[r²SCAN+rVV10] clean Pt(111) surface, surface Pt atom (bonded to 9 Pt, and to C of the adsorbate; 0.2 Å above the adsorbate-free surface's top heavy atom; one of 3 alike) beside the adsorbed product of the step Ru(dmbd)(CO)3 → C9H9O3Ru* + H* (Ru(dmbd)(CO)3 dissociates at a C-H bond of one of the diene's methyls; dmbd = 2,3-dimethylbutadiene), surface coverage 0.94 nm⁻² (remark: the program warned about the relaxation's electronic state; the product may have lower forms): shortest Pt–Pt bond = 2.75 Å, longest Pt–Pt bond length = 2.95 Å, d(Pt–C_ads) = 1.97 Å